a-SiO2 surface with 4.1 Si-CH3 moieties per nm², one impact of a neutral 25 eV Ar atom, incident along the normal, on a line that passes 1.54 Å from O 3.2 Å below the top and 1.40 Å from O 5.8 Å below the top, slab at 0 K
functional: r²SCAN molecular dynamics
remark: not checked against measurements; one trajectory, not a mean; a learned potential made the glass
exit angle of the reflected Ar (from the normal): 34 degrees
scattering angle of the reflected Ar (from its incident direction): 146 degrees